At the r2SCAN+rVV10 level, Cs2MgBr4 (space group P21/m) shows a m*_DOS (electrons) of 0.36 m_0, a N_c at 300 K of 5.5e+18 cm^-3, an energy separation to the next conduction band of 1.25 eV, an effective mass of holes of 1.6 m_0, an effective hole mass for density of states calculations of 6.7 m_0 and an effective density of states in the valence band at 300 K of 4.3e+20 cm^-3.
According to r2SCAN+rVV10, Rb3La2NdTe6 (space group C2/m) has a m*_DOS (electrons) of 1.4 m_0, a N_c at 300 K of 4.2e+19 cm^-3, an energy separation to the next conduction band of 0.17 eV, an effective mass of holes of 0.71 m_0, an effective hole mass for density of states calculations of 1.3 m_0 and an effective density of states in the valence band at 300 K of 3.9e+19 cm^-3.
At the DFT (r2SCAN) level, tetragonal MnC4N6 (space group P4_2/mnm) shows a m*_DOS (electrons) of 4.4 m_0, a N_c at 300 K of 2.3e+20 cm^-3, a spacing of the two lowest conduction bands in the spin channel of the CBM of 0.04 eV, an effective mass of holes of 8.3 m_0, an effective hole mass for density of states calculations of 14 m_0 and an effective density of states in the valence band at 300 K of 1.4e+21 cm^-3.
According to DFT (r2SCAN), monoclinic Li(H2SeO3)(HSeO3) (space group Pc) has a m*_DOS (electrons) of 2.7 m_0, a N_c at 300 K of 1.1e+20 cm^-3, an energy separation to the next conduction band of 0.11 eV, an effective mass of holes of 3.2 m_0, an effective hole mass for density of states calculations of 3.1 m_0 and an effective density of states in the valence band at 300 K of 1.4e+20 cm^-3.
At the r2SCAN+U+rVV10 level, HgMoCl6 (space group P-1) shows a m*_DOS (electrons) of 14 m_0, a N_c at 300 K of 1.3e+21 cm^-3, a spacing of the two lowest conduction bands in the spin channel of the CBM of 1.07 eV, an effective mass of holes of 7.1 m_0, an effective hole mass for density of states calculations of 7.9 m_0 and an effective density of states in the valence band at 300 K of 5.5e+20 cm^-3.
According to r2SCAN+U, triclinic Sr2MnMoO6 (space group P1) has a m*_DOS (electrons) of 3.7 m_0, a N_c at 300 K of 1.8e+20 cm^-3, a spacing of the two lowest conduction bands in the spin channel of the CBM of 0.04 eV, an effective mass of holes of 2.5 m_0, an effective hole mass for density of states calculations of 4.1 m_0 and an effective density of states in the valence band at 300 K of 2.1e+20 cm^-3.
At the r2SCAN+rVV10 level, triclinic C20H18O8 (space group P-1) shows a m*_DOS (electrons) of 2.7 m_0, a N_c at 300 K of 1.1e+20 cm^-3, an energy separation to the next conduction band of 0.89 eV, an effective mass of holes of 4.5 m_0, an effective hole mass for density of states calculations of 6.3 m_0 and an effective density of states in the valence band at 300 K of 3.9e+20 cm^-3.
At the r2SCAN+rVV10 level, hexagonal KZnAs (space group P6_3/mmc) shows a m*_DOS (electrons) of 0.12 m_0, a N_c at 300 K of 9.9e+17 cm^-3, an energy separation to the next conduction band of 0.47 eV, an effective mass of holes of 0.40 m_0, an effective hole mass for density of states calculations of 1.1 m_0 and an effective density of states in the valence band at 300 K of 2.8e+19 cm^-3.
According to r2SCAN+rVV10, C8H10Ag2N6O4S (space group C2/c) has a m*_DOS (electrons) of 9.0 m_0, a N_c at 300 K of 6.8e+20 cm^-3, an energy separation to the next conduction band of 0.00 eV, an effective mass of holes of 3.1 m_0, an effective hole mass for density of states calculations of 5.6 m_0 and an effective density of states in the valence band at 300 K of 3.3e+20 cm^-3.
According to r2SCAN+U, trigonal Ba6Co11Ga2O26 (space group P-3m1) has a m*_DOS (electrons) of 7.3 m_0, a N_c at 300 K of 5e+20 cm^-3, a spacing of the two lowest conduction bands in the spin channel of the CBM of 0.00 eV, an energy distance to the bottom of the conduction band of opposite spin of 0.16 eV, an effective mass of holes of 13 m_0 and an effective hole mass for density of states calculations of 10 m_0.
According to r2SCAN+rVV10, BaAg2GeTeS3 (space group P1) has a m*_DOS (electrons) of 0.53 m_0, a N_c at 300 K of 9.6e+18 cm^-3, an energy separation to the next conduction band of 1.73 eV, an effective mass of holes of 0.47 m_0, an effective hole mass for density of states calculations of 0.51 m_0 and an effective density of states in the valence band at 300 K of 9.2e+18 cm^-3.
According to DFT (r2SCAN), hexagonal Ba5Nb3O3F20 (space group P6_3/m) has a m*_DOS (electrons) of 6.3 m_0, a N_c at 300 K of 4e+20 cm^-3, a spacing of the two lowest conduction bands in the spin channel of the CBM of 0.00 eV, an energy distance to the bottom of the conduction band of opposite spin of 4.53 eV, an effective hole mass for density of states calculations of 22 m_0 and an effective density of states in the valence band at 300 K of 2.6e+21 cm^-3.
At the r2SCAN+rVV10 level, orthorhombic K2Ge3As3 (space group Pnnm) shows a m*_DOS (electrons) of 2.5 m_0, a N_c at 300 K of 1e+20 cm^-3, an energy separation to the next conduction band of 0.00 eV, an effective mass of holes of 3.4 m_0, an effective hole mass for density of states calculations of 5.3 m_0 and an effective density of states in the valence band at 300 K of 3e+20 cm^-3.
At the r2SCAN+rVV10 level, monoclinic CsAuP2S7 (space group C2/c) shows a m*_DOS (electrons) of 2.5 m_0, a N_c at 300 K of 9.8e+19 cm^-3, an energy separation to the next conduction band of 0.00 eV, an effective mass of holes of 6.3 m_0, an effective hole mass for density of states calculations of 9.5 m_0 and an effective density of states in the valence band at 300 K of 7.3e+20 cm^-3.
According to DFT (r2SCAN), SrAgSF (space group P4/nmm) has a m*_DOS (electrons) of 0.40 m_0, a N_c at 300 K of 6.2e+18 cm^-3, an energy separation to the next conduction band of 2.26 eV, an effective mass of holes of 1.2 m_0, an effective hole mass for density of states calculations of 3.9 m_0 and an effective density of states in the valence band at 300 K of 1.9e+20 cm^-3.
According to r2SCAN+U, tetragonal Cs2VF4 (space group I4/mmm) has a m*_DOS (electrons) of 0.46 m_0, a N_c at 300 K of 7.9e+18 cm^-3, a spacing of the two lowest conduction bands in the spin channel of the CBM of 0.36 eV and an energy offset ΔE to the next same-spin valence band of 0.00 eV.
According to DFT (r2SCAN), monoclinic Ra2BiCmO6 (space group C2/m) has a m*_DOS (electrons) of 0.28 m_0, a N_c at 300 K of 3.7e+18 cm^-3, a spacing of the two lowest conduction bands in the spin channel of the CBM of 0.22 eV, an effective mass of holes of 1.2 m_0, an effective hole mass for density of states calculations of 3.3 m_0 and an effective density of states in the valence band at 300 K of 1.5e+20 cm^-3.
At the r2SCAN+U+rVV10 level, monoclinic C2H12Fe2N2O10P2 (space group P2_1/c) shows a m*_DOS (electrons) of 26 m_0, a N_c at 300 K of 3.4e+21 cm^-3, a spacing of the two lowest conduction bands in the spin channel of the CBM of 0.00 eV, an effective mass of holes of 8.7 m_0, a hole eff. mass (in-plane) of 6.7 m_0 and an effective hole mass for density of states calculations of 7.5 m_0.
At the r2SCAN+rVV10 level, rhombohedral La2GeAt2 (space group R-3m) shows a m*_DOS (electrons) of 2.3 m_0, a N_c at 300 K of 8.7e+19 cm^-3, an energy separation to the next conduction band of 1.57 eV, an effective mass of holes of 1.1 m_0, an effective hole mass for density of states calculations of 4.8 m_0 and an effective density of states in the valence band at 300 K of 2.6e+20 cm^-3.
At the r2SCAN+rVV10 level, Tl6TaVS8 (space group P-43m) shows a m*_DOS (electrons) of 3.9 m_0, a N_c at 300 K of 1.9e+20 cm^-3, an energy separation to the next conduction band of 0.01 eV, an effective mass of holes of 1.6 m_0, an effective hole mass for density of states calculations of 5.8 m_0 and an effective density of states in the valence band at 300 K of 3.5e+20 cm^-3.
At the r2SCAN+rVV10 level, triclinic C9H6FNO3S (space group P-1) shows a m*_DOS (electrons) of 4.2 m_0, a N_c at 300 K of 2.2e+20 cm^-3, an energy separation to the next conduction band of 0.16 eV, an effective mass of holes of 5.8 m_0, an effective hole mass for density of states calculations of 5.1 m_0 and an effective density of states in the valence band at 300 K of 2.9e+20 cm^-3.
At the r2SCAN+rVV10 level, orthorhombic BaCaZnP2 (space group Cmc2_1) shows a m*_DOS (electrons) of 1.2 m_0, a N_c at 300 K of 3.2e+19 cm^-3, an energy separation to the next conduction band of 1.13 eV, an effective mass of holes of 0.45 m_0, an effective hole mass for density of states calculations of 0.66 m_0 and an effective density of states in the valence band at 300 K of 1.3e+19 cm^-3.
According to DFT (r2SCAN), monoclinic K4Ti3S14 (space group C2/c) has a m*_DOS (electrons) of 6.1 m_0, a N_c at 300 K of 3.8e+20 cm^-3, an energy separation to the next conduction band of 0.06 eV, an effective mass of holes of 1.2 m_0, an effective hole mass for density of states calculations of 2.1 m_0 and an effective density of states in the valence band at 300 K of 7.7e+19 cm^-3.
At the r2SCAN+rVV10 level, K8H3Br4Cl (space group R-3m) shows a m*_DOS (electrons) of 0.58 m_0, a N_c at 300 K of 1.1e+19 cm^-3, an energy separation to the next conduction band of 0.09 eV, an effective mass of holes of 28 m_0, an effective hole mass for density of states calculations of 20 m_0 and an effective density of states in the valence band at 300 K of 2.3e+21 cm^-3.